At the RPBE//rev-vdW-DF2 level, the reaction cyclo[C(CH2CH3)(SiH3)CHCHCHCH]* → (EtCp)* + SiH3* on Si-terminated NiSi2(111) (remark: the reactant is unbound in this method, so this means little) shows an energy barrier for the surface reaction from the adsorbed initial state of 0.70 eV.
At the B2GP-PLYP-D3(BJ)//ωB97X-D3(BJ) level, the gas-phase dissociative ionization e⁻ + InH(NH2)2 → InH(NH2)⁺ + NH2 + 2 e⁻ (remark: not checked against measurements; a structure keeps a stray imaginary mode) shows a 0 K thermochemical threshold energy of 9.75 eV.
At the HSE06 (relaxed in HSE06) level, an O vacancy holding one H in amorphous In-Ga-Zn oxide (In:Ga:Zn = 2:1:2) (mean over sites) (remark: a learned potential made the glass; not checked against measurements; the RPA puts such levels lower in energy; leaves out sites that trap nothing, so probably too deep for the whole film; some of its traps are shallow in r2SCAN, and may ionise in a larger cell) shows an E$_{CBM}$ - E(+/-) of -0.78 eV and a (+1/-1) charge transition level below the conduction band minimum, after any downhill hop in each charge state of -0.92 eV.
At the r2SCAN+rVV10 level, the reaction Ru(C6H6)(chd) → C12H13Ru* + H* (by C-H scission; Ru(C6H6)(chd) = (benzene)(1,3-cyclohexadiene)ruthenium) on clean (110) facet of Mo (1.12 nm² supercell) shows a QTAIM charge of the reacting Mo atom at the transition state of 0.46 e, a QTAIM charge of the reacting C atom at the transition state of -0.38 e and a QTAIM charge of the reacting H atom at the transition state of -0.21 e.